{"compound": "the reaction SiH3Cl* → SiH3* + Cl* on Mo(110)", "method": "harmonic transition-state theory on r²SCAN+rVV10//rev-vdW-DF2", "remark": "the same calculation in rev-vdW-DF2 missed its lab check on barriers; it probably has a faster way to split; the saddle is mainly another motion than the bond's breaking", "lg(k_fwd/s⁻¹) at 200 °C": 7.6, "lg(k_fwd/s⁻¹) at 300 °C": 8.5, "lg(k_fwd/s⁻¹) at 400 °C": 9.0, "log10 k_b (s⁻¹ per site, unit coverages) at 300 °C": -0.4, "log10 of the probability of reaction per surface impingement from the gas at 300 °C": 0.0}
{"compound": "HF* → F* + H* on O-precovered Ru(0001) (9.8 O/nm²)", "system": "surface cell area 1.02 nm²", "method": "harmonic transition-state theory on r²SCAN+rVV10//rev-vdW-DF2", "remark": "the same calculation in rev-vdW-DF2 missed its lab check on clean surfaces' barriers", "lg(k_fwd/s⁻¹) at 200 °C": 3.7, "lg(k_fwd/s⁻¹) at 300 °C": 5.3, "lg(k_fwd/s⁻¹) at 400 °C": 6.5, "log10 k_b (s⁻¹ per site, unit coverages) at 300 °C": 6.7, "log10(s_r) at 300 °C, with s_r the reactive sticking coefficient without blocking by the layer": -4.3}